Compound; Space group; Case; Method; Energy of a vacancy of N with the RPA's correction [eV]
ZrCaN2; R-3m; neutral V(N) center; r2SCAN with the RPA's correction; 3.17
Eu4LiB3N6; Im-3m; neutral V(N) center; r2SCAN with the RPA's correction; 3.37
AlTi3N; Cmcm; neutral V(N) center; r2SCAN with the RPA's correction; 4.36
TaLuN2; P63/mmc; neutral V(N) center; r2SCAN with the RPA's correction; 4.46
Sc5YN6; C2/m; neutral V(N) center; r2SCAN with the RPA's correction; 3.00
HfY3N4; Cmmm; neutral V(N) center; r2SCAN with the RPA's correction; 4.22
Zr2N; P42/mnm; neutral N vacancy; r2SCAN with the RPA's correction; 4.07
CdZr3N; Pm-3m; neutral V(N) center; r2SCAN with the RPA's correction; 4.34